Calculated properties

beta-AlGaO₃ | DFT-PBE | G_VRH 81.63 GPa | VRH Young's modulus 210.9 GPa | alloy formation enthalpy from the C2/m parent compounds Ga₂O₃ and Al₂O₃ 18.74 meV/atom
GeSi₂C₂Sn (I4̄m2, #119) | PET-OMAD-S (machine-learned potential) | G_VRH 70.81 GPa | VRH Young's modulus 178.7 GPa | elastic constant C11 204.0 GPa | elastic constant C12 64.96 GPa | elastic constant C13 94.01 GPa | elastic constant C33 217.2 GPa